Computed values

optB88-vdW predicts that Ni₄Al₂BiSb (space group Pm) has a calculated band gap of 0.00 eV.